Simulation summary

With PET-MAD-S 1.6 (machine-learned potential), we obtain for V4Pt5Pd [P4/mmm] a cell volume per atom of 14.2 A^3/atom.